## TaMnNiRh (I-4m2)
DFT-PBEsol results
V/N: 13.2 Å³/atom

## manganese monoboride (MnB) (#63), +1.6% equibiaxial strain in (010)
HISS results
average DOS within approximately ±0.2 eV of the Fermi level: 0.239 states/eV per atom
electron spin polarization in an energy window around E$_F$: -20.42 %
maximum spin magnetic moment on a single atom: 2.944 Bohr magnetons

## BaSrTiRuO6 (F-43m), +4.5% uniaxial strain along [111], other dimensions held
r2SCAN+D3(BJ) results
net magnetization: 0.20 μB per atom

## Co2Ni2GeSi (P4mm), on the lattice of Pt2Ni2GeSi
DFT-HSE06 results
net magnetization: 0.54 μB per atom

## niobium silicide (Nb$_3$Si$_2$) (#127), -3% (110) biaxial strain, out-of-plane dimension fixed
MN15-L results
average DOS within approximately ±0.2 eV of the Fermi level: 0.641 states/eV per atom

## PdSe (Fm-3m)
DFT (LDA) results
formation energy from the elements: -0.23 eV per atom

## Ba$_3$In$_2$O$_5$Se (#123)
EV93 results
orientationally averaged effective hole mass (harmonic average): 0.952 m0

## strontium calcium orthosilicate (SrCaSiO$_4$) (#63)
DFT-PBEsol results
remark: doubtful
orientationally averaged effective hole mass (harmonic average): 1.125 m0

## Mn2FeIr2CoGa2 (P-4m2)
DFT-PBEsol results
elastic tensor component C$_{13}$: 207.7 GPa
elastic tensor component C$_{33}$: 282.0 GPa
elastic tensor component C$_{44}$: 144.7 GPa
maximum spin magnetic moment on a single atom: 2.861 Bohr magnetons
ν$_{VRH}$: 0.339
aggregate compressional wave velocity V$_P$: 5.249 km s⁻¹

## CrFrTe2 (R-3m, no. 166), in the unit cell of FrCrSe2
DFT-HSE06 results
average nearest-neighbour interatomic distance: 2.872 Å
mean distance d$_{avg}$ of the 3 nearest atoms from the Te site: 2.664 Å

## Ag9Cu (C2/m), at 16 GPa
DFT (LDA) results
average DOS within approximately ±0.2 eV of the Fermi level: 0.234 states/eV per atom

## scandium chromium aluminum oxide (ScCr$_2$AlO$_6$) (#146), [0001] axis strained uniaxially by -0.8%
LDA+U results
maximum spin magnetic moment on a single atom: 2.583 Bohr magnetons
strain energy per atom: 0.475 meV/atom
uniaxial tensile stress (negative in compression): -1.975 GPa

## francium potassium sodium phosphide (FrKNaP) (#164)
PET-MAD-S 1.6 (machine-learned potential) results
remark: without LO-TO splitting
highest Γ-point phonon frequency: 198 cm^-1

## CaZrIrAl intermetallic (#216)
DFT-r2SCAN results
bulk modulus B: 127 GPa

## LuVPO (Pmma), on the lattice of LuVAsO
DFT-r2SCAN results
net magnetization: 0.00 μB per atom

## MnPd$_8$ intermetallic (#139), spins antiparallel between neighbouring (110) planes
DFT-r2SCAN results
V/N: 14.9 Å³/atom